Calculated properties

Crystal	Symmetry	System	Theory	Result
V12RuGa3	Pmmm	99Ru Mössbauer spectrum	r2SCAN meta-GGA	Ru Mössbauer shift δ (w.r.t. Ru metal) 0.41 mm/s; eQV_zz(Ru) -0.14 mm/s; electric field gradient (EFG) V_zz at ruthenium nuclei -1.78 ×10²¹ V/m²; asymmetry parameter η of the Ru EFG tensor 0.25
calcium nickel ruthenium phosphide Ca2Ni3RuP4	#115	99Ru Mössbauer spectrum	r2SCAN meta-GGA	Ru Mössbauer shift δ (w.r.t. Ru metal) -0.37 mm/s; eQV_zz(Ru) -0.26 mm/s; electric field gradient (EFG) V_zz at ruthenium nuclei -3.41 ×10²¹ V/m²; asymmetry parameter η of the Ru EFG tensor 0.00
lithium calcium ruthenium oxide LiCa3RuO6	#167	99Ru Mössbauer spectrum	r2SCAN meta-GGA	Ru Mössbauer shift δ (w.r.t. Ru metal) 0.12 mm/s; eQV_zz(Ru) -0.03 mm/s; electric field gradient (EFG) V_zz at ruthenium nuclei -0.34 ×10²¹ V/m²; asymmetry parameter η of the Ru EFG tensor 0.00
Ti2V2Ru	I4/mmm	99Ru Mössbauer spectrum	r2SCAN meta-GGA	Ru Mössbauer shift δ (w.r.t. Ru metal) 0.05 mm/s; eQV_zz(Ru) -0.23 mm/s; electric field gradient (EFG) V_zz at ruthenium nuclei -2.98 ×10²¹ V/m²; asymmetry parameter η of the Ru EFG tensor 0.38
YScNiRu	F-43m	99Ru Mössbauer spectrum	r2SCAN meta-GGA	Ru Mössbauer shift δ (w.r.t. Ru metal) 0.04 mm/s; eQV_zz(Ru) 0.00 mm/s
thorium ruthenium antimonide ThRu4Sb12	#204	99Ru Mössbauer spectrum	r2SCAN meta-GGA	Ru Mössbauer shift δ (w.r.t. Ru metal) -0.50 mm/s; eQV_zz(Ru) 0.38 mm/s; electric field gradient (EFG) V_zz at ruthenium nuclei 4.92 ×10²¹ V/m²; asymmetry parameter η of the Ru EFG tensor 0.00
intermetallic Ta4Mn3Ru	#47	99Ru Mössbauer spectrum	r2SCAN meta-GGA	Ru Mössbauer shift δ (w.r.t. Ru metal) 0.11 mm/s; eQV_zz(Ru) 0.26 mm/s; electric field gradient (EFG) V_zz at ruthenium nuclei 3.32 ×10²¹ V/m²; asymmetry parameter η of the Ru EFG tensor 0.34
intermetallic Ru2PdAl3	#65	99Ru Mössbauer spectrum	r2SCAN meta-GGA	Ru Mössbauer shift δ (w.r.t. Ru metal) -0.46 mm/s; eQV_zz(Ru) -0.21 mm/s; electric field gradient (EFG) V_zz at ruthenium nuclei -2.65 ×10²¹ V/m²; asymmetry parameter η of the Ru EFG tensor 0.07
intermetallic Ce3Ru2In3	#12	99Ru Mössbauer spectrum	r2SCAN meta-GGA	Ru Mössbauer shift δ (w.r.t. Ru metal) -0.41 mm/s; eQV_zz(Ru) 1.81 mm/s; electric field gradient (EFG) V_zz at ruthenium nuclei 23.3 ×10²¹ V/m²; asymmetry parameter η of the Ru EFG tensor 0.25
nickel ruthenium silicide NiRuSi	#62	99Ru Mössbauer spectrum	r2SCAN meta-GGA	Ru Mössbauer shift δ (w.r.t. Ru metal) -0.51 mm/s; eQV_zz(Ru) 0.28 mm/s; electric field gradient (EFG) V_zz at ruthenium nuclei 3.65 ×10²¹ V/m²; asymmetry parameter η of the Ru EFG tensor 0.73
rubidium ruthenium fluoride RbRuF5	#15	99Ru Mössbauer spectrum	r2SCAN meta-GGA	Ru Mössbauer shift δ (w.r.t. Ru metal) -0.38 mm/s; eQV_zz(Ru) -1.50 mm/s; electric field gradient (EFG) V_zz at ruthenium nuclei -19.3 ×10²¹ V/m²; asymmetry parameter η of the Ru EFG tensor 0.56
K2Cu3RuF12	R-3m	99Ru Mössbauer spectrum	r2SCAN meta-GGA	Ru Mössbauer shift δ (w.r.t. Ru metal) -0.33 mm/s; eQV_zz(Ru) -1.81 mm/s; electric field gradient (EFG) V_zz at ruthenium nuclei -23.4 ×10²¹ V/m²; asymmetry parameter η of the Ru EFG tensor 0.18
Th6RuTe2	P-62m	99Ru Mössbauer spectrum	r²SCAN+rVV10	Ru Mössbauer shift δ (w.r.t. Ru metal) 0.13 mm/s; eQV_zz(Ru) 0.70 mm/s; electric field gradient (EFG) V_zz at ruthenium nuclei 9.04 ×10²¹ V/m²; asymmetry parameter η of the Ru EFG tensor 0.00
intermetallic Hf5Fe4Ru	#123	99Ru Mössbauer spectrum	r2SCAN meta-GGA	Ru Mössbauer shift δ (w.r.t. Ru metal) -0.04 mm/s; eQV_zz(Ru) 0.07 mm/s; electric field gradient (EFG) V_zz at ruthenium nuclei 0.85 ×10²¹ V/m²; asymmetry parameter η of the Ru EFG tensor 0.00
RuOBrCl	#44	99Ru Mössbauer spectrum	r²SCAN+rVV10	Ru Mössbauer shift δ (w.r.t. Ru metal) -0.32 mm/s; eQV_zz(Ru) -0.68 mm/s; electric field gradient (EFG) V_zz at ruthenium nuclei -8.83 ×10²¹ V/m²; asymmetry parameter η of the Ru EFG tensor 0.20
SRO214	#142	99Ru Mössbauer spectrum	r2SCAN meta-GGA	Ru Mössbauer shift δ (w.r.t. Ru metal) -0.28 mm/s
RuAl14	P42/mnm	99Ru Mössbauer spectrum	r2SCAN meta-GGA	Ru Mössbauer shift δ (w.r.t. Ru metal) -0.35 mm/s; eQV_zz(Ru) 0.11 mm/s; electric field gradient (EFG) V_zz at ruthenium nuclei 1.37 ×10²¹ V/m²; asymmetry parameter η of the Ru EFG tensor 0.30
radium ruthenium chloride RaRuCl6	#15	99Ru Mössbauer spectrum	r²SCAN+rVV10	Ru Mössbauer shift δ (w.r.t. Ru metal) -0.38 mm/s; eQV_zz(Ru) 1.30 mm/s; electric field gradient (EFG) V_zz at ruthenium nuclei 16.8 ×10²¹ V/m²; asymmetry parameter η of the Ru EFG tensor 0.09
scandium ruthenium hydride ScRuH3	#36	99Ru Mössbauer spectrum	r2SCAN meta-GGA	Ru Mössbauer shift δ (w.r.t. Ru metal) -0.31 mm/s; eQV_zz(Ru) 0.93 mm/s; electric field gradient (EFG) V_zz at ruthenium nuclei 12.0 ×10²¹ V/m²; asymmetry parameter η of the Ru EFG tensor 0.40
ruthenium zinc silicide Ru4ZnSi3	#123	99Ru Mössbauer spectrum	r2SCAN meta-GGA	Ru Mössbauer shift δ (w.r.t. Ru metal) -0.47 mm/s; eQV_zz(Ru) -0.12 mm/s; electric field gradient (EFG) V_zz at ruthenium nuclei -1.50 ×10²¹ V/m²; asymmetry parameter η of the Ru EFG tensor 0.39
thorium ruthenium arsenide ThRu4As12	#204	99Ru Mössbauer spectrum	r2SCAN meta-GGA	Ru Mössbauer shift δ (w.r.t. Ru metal) -0.36 mm/s; eQV_zz(Ru) 0.34 mm/s; electric field gradient (EFG) V_zz at ruthenium nuclei 4.35 ×10²¹ V/m²; asymmetry parameter η of the Ru EFG tensor 0.00
intermetallic MgNbRuRh	#216	99Ru Mössbauer spectrum	r2SCAN meta-GGA	Ru Mössbauer shift δ (w.r.t. Ru metal) -0.20 mm/s; eQV_zz(Ru) 0.00 mm/s
intermetallic Sc2RuPtGa4	#38	99Ru Mössbauer spectrum	r2SCAN meta-GGA	Ru Mössbauer shift δ (w.r.t. Ru metal) -0.28 mm/s; eQV_zz(Ru) 0.13 mm/s; electric field gradient (EFG) V_zz at ruthenium nuclei 1.69 ×10²¹ V/m²; asymmetry parameter η of the Ru EFG tensor 0.42
FeRu4Ga3	I4/mmm	99Ru Mössbauer spectrum	r2SCAN meta-GGA	Ru Mössbauer shift δ (w.r.t. Ru metal) -0.48 mm/s